DFT results

Within GGA-PBEsol, MnNi8Cu2 (C2/m) is found to have a net spin moment of 0.6 μB/atom.
SrNiPdSi (No. 160) was studied in r2SCAN-L (remark: doubtful: it includes the strain energy of another functional's geometry), where its ΔE<sub>f</sub> equals -0.5 eV atom⁻¹.
Within DSH, C<sub>2</sub>F<sub>6</sub>Br<sub>5</sub>SeTa (No. 36) is found to have a calculated minimum direct energy gap of 4.791 eV.
Within B3LYP, Sr<sub>2</sub>CdBi<sub>2</sub> (No. 36) (lattice fixed to that of Sr<sub>2</sub>MgBi<sub>2</sub>) is found to have a calculated minimum direct energy gap of 0.821 eV.
Within r2SCAN meta-GGA, Mn7Pd9 (I4/mmm) is found to have a ΔE<sub>f</sub> of -0.5 eV atom⁻¹.
Within r2SCAN meta-GGA, TiCr<sub>2</sub>NbO<sub>8</sub> (No. 21) (at 3 GPa) is found to have a DOS within ~0.4 eV of E<sub>F</sub> of 0.180 states/eV per atom, a near-E<sub>F</sub> spin polarization of 100 % and a maximum spin magnetic moment on a single atom of 2.473 Bohr magnetons.
Within HSE06 hybrid DFT, Ga<sub>6</sub>AlNSb<sub>6</sub> (No. 44) is found to have a DOS within ~0.4 eV of E<sub>F</sub> of 0.052 states/eV per atom.
Mg2Zn2SiGeO8 (Cm) was studied in PET-OMat-S+D3(BJ) (machine-learned potential), where its volume per atom equals 12 Å3/atom.
Within rev-vdW-DF2, W2MoTiTe8 (P3m1) is found to have a volume per atom of 26 Å3/atom.
Within vdW-DF-cx, LaCoGe (No. 129) (spin-polarized, FM) (remark: doubtful: it includes the strain energy of another functional's geometry) is found to have a ΔE<sub>f</sub> of -0.6 eV atom⁻¹.
Within optPBE-vdW, WZr2S4Se2 (P-6m2) is found to have a DOS within ~0.2 eV of E<sub>F</sub> of 0.403 states/eV per atom.
Within vdW-DF, Li<sub>2</sub>CaMgCl<sub>6</sub> (No. 146) is found to have a calculated minimum direct energy gap of 5.611 eV.
CsB<sub>3</sub>S<sub>5</sub> (No. 1) (+3% uniaxial strain parallel to [100]) was studied in optB88-vdW, where its effective mass of electrons equals 1.26 m_0.
In experiments on CoPd (phase not stated), the saturation moment per atom is 1.16 μB. Within AM05, CoPd (No. 221) is found to have a net spin moment of 1.1 μB/atom.
Within PBEsol+DMFT, V<sub>4</sub>CdO<sub>10</sub> (No. 38) (+1.5% uniaxial strain parallel to [001]) is found to have a calculated band gap of 0.7 eV.
Sc4TiSe3 (Cmmm) was studied in PBEsol+SOC (remark: not the ground state), where its DOS within ~0.2 eV of E<sub>F</sub> equals 0.780 states/eV per atom, its maximum spin magnetic moment on a single atom equals 1.522 Bohr magnetons and its highest atom-resolved orbital moment m<sub>L</sub> in absolute value equals 0.018 Bohr magnetons.